Simulation summary

HSE06 on r2SCAN geometries predicts that an In atom (bonded to 5 O at 2.01 to 2.27 Å) in amorphous InGaZnO4 with a low mass density of 5.53 g cm⁻³ (defect-free, melt-quenched sample 5) (remark: such values missed their lab check, which had only other elements; a learned potential made the glass) has a C_Q (e²qQ/h) of ¹¹⁵In of -267 MHz.
LAK on r2SCAN geometries predicts that an In atom (bonded to 5 O; 2.32 Å from the defect) at an O vacancy (charge +2; the missing O was bonded to 3 In; nearest metals In at 2.1 Å, In at 2.3 Å, In at 2.9 Å, Zn at 2.9 Å and Zn at 3.1 Å) in amorphous In-Zn mixed oxide with a molar In-to-Zn ratio of 1:5 (remark: such values missed their lab check, which had only other elements; a learned potential made the glass; includes a lasting rearrangement of the glass) has a C_Q (e²qQ/h) of ¹¹⁵In of -235 MHz.
HSE06 on r2SCAN geometries predicts that an In atom (bonded to 6 O; 3.99 Å from the defect) at an O vacancy (charge 0; the missing O was bonded to 2 In and 2 Ga; nearest metals In at 2.0 Å, In at 2.0 Å, Ga at 2.1 Å, Ga at 2.5 Å and Ga at 3.1 Å) in amorphous In-Ga oxide (In:Ga = 1:5) (remark: such values missed their lab check, which had only other elements; a learned potential made the glass) has a C_Q (e²qQ/h) of ¹¹⁵In of -117 MHz.
LAK on r2SCAN geometries predicts that an In atom (bonded to 4 O; to 5 O without the defect; 2.43 Å from the defect) at an O vacancy holding one H (charge +1; as H on metal; the missing O was bonded to 3 In; nearest metals In at 2.1 Å, In at 2.2 Å, In at 2.4 Å, In at 3.1 Å and In at 3.2 Å) in non-crystalline In–Ga–Zn oxide with [In]:[Ga]:[Zn] = 4:2:3 (remark: such values missed their lab check, which had only other elements; a learned potential made the glass) has a C_Q (e²qQ/h) of ¹¹⁵In of 193 MHz.
r2SCAN meta-GGA predicts that an In atom (bonded to 5 O and 1 H; to 5 O without the defect; 2.35 Å from the defect) at an O vacancy holding two H (charge +2; as one H on metal and a hydroxyl; the missing O was bonded to 4 In; nearest metals In at 1.9 Å, In at 2.2 Å, In at 2.3 Å, In at 2.3 Å and Zn at 3.5 Å) in amorphous In-Zn mixed oxide with a molar In-to-Zn ratio of 1:1 (remark: such values missed their lab check, which had only other elements; a learned potential made the glass) has a C_Q (e²qQ/h) of ¹¹⁵In of 162 MHz and a η (EFG) of 0.57.
LAK on r2SCAN geometries predicts that an In atom (bonded to 6 O at 2.01 to 2.48 Å) in amorphous In-Ga-Zn oxide (In:Ga:Zn = 2:1:2) (defect-free, quenched sample 4) (remark: such values missed their lab check, which had only other elements; a learned potential made the glass) has a C_Q (e²qQ/h) of ¹¹⁵In of -369 MHz.
LAK on r2SCAN geometries gives an In atom (bonded to 6 O; 3.46 Å from the defect) at interstitial H (charge -1; as a hydroxyl; nearest metals Ga at 2.4 Å, Ga at 2.5 Å, In at 2.7 Å, Ga at 2.8 Å and In at 3.0 Å) in amorphous In-Ga oxide (In:Ga = 3:1) (remark: such values missed their lab check, which had only other elements; a learned potential made the glass; it may ionize in a larger cell; metals trap two of the electrons, and in HSE06 such forms are almost never as stable as charge +1; includes a lasting rearrangement of the glass) a C_Q (e²qQ/h) of ¹¹⁵In of 117 MHz.
LAK on r2SCAN geometries predicts that an In atom (bonded to 6 O; 3.61 Å from the defect) at interstitial H (charge -1; as H on metal; nearest metals In at 1.8 Å, In at 2.0 Å, Zn at 3.0 Å, Zn at 3.0 Å and Zn at 3.2 Å) in non-crystalline In–Ga–Zn oxide with [In]:[Ga]:[Zn] = 1:1:4 (remark: such values missed their lab check, which had only other elements; a learned potential made the glass; usually not the lowest form at this charge; includes a lasting rearrangement of the glass) has a C_Q (e²qQ/h) of ¹¹⁵In of 263 MHz.
r2SCAN meta-GGA predicts that an In atom (bonded to 5 O; 3.90 Å from the defect) at interstitial H (charge -1; as H on metal; nearest metals In at 1.9 Å, In at 2.0 Å, In at 2.9 Å, In at 3.1 Å and In at 3.1 Å) in In2O3 (amorphous) (remark: such values missed their lab check, which had only other elements; a learned potential made the glass; usually not the lowest form at this charge; the sign means little, as η is near 1) has a C_Q (e²qQ/h) of ¹¹⁵In of -123 MHz and a η (EFG) of 0.98.
r2SCAN meta-GGA predicts that an In atom (bonded to 5 O; 3.50 Å from the defect) at an O vacancy (charge +2; the missing O was bonded to 2 In, 1 Ga and 1 Zn; nearest metals In at 2.1 Å, Zn at 2.4 Å, Ga at 2.4 Å, In at 2.7 Å and In at 3.5 Å) in non-crystalline In–Ga–Zn oxide with [In]:[Ga]:[Zn] = 2:1:1 (remark: such values missed their lab check, which had only other elements; a learned potential made the glass; the structure isn't a minimum in HSE06) has a C_Q (e²qQ/h) of ¹¹⁵In of -314 MHz and a η (EFG) of 0.43.
HSE06 on r2SCAN geometries predicts that an In atom (bonded to 4 O; to 5 O without the defect; 2.47 Å from the defect) at an O vacancy (charge +2; the missing O was bonded to 2 In and 2 Zn; nearest metals In at 2.5 Å, Zn at 2.6 Å, Zn at 2.6 Å, Zn at 2.6 Å and In at 2.7 Å) in amorphous In-Ga-Zn oxide (In:Ga:Zn = 5:1:6) (remark: such values missed their lab check, which had only other elements; a learned potential made the glass) has a C_Q (e²qQ/h) of ¹¹⁵In of 414 MHz.
HSE06 on r2SCAN geometries gives an In atom (bonded to 5 O; 2.98 Å from the defect) at interstitial H (charge +1; as a hydroxyl; nearest metals Ga at 2.4 Å, Zn at 2.5 Å, Ga at 2.9 Å, In at 3.0 Å and In at 3.0 Å) in non-crystalline In–Ga–Zn oxide with [In]:[Ga]:[Zn] = 1:3:2 (remark: such values missed their lab check, which had only other elements; a learned potential made the glass) a C_Q (e²qQ/h) of ¹¹⁵In of 239 MHz.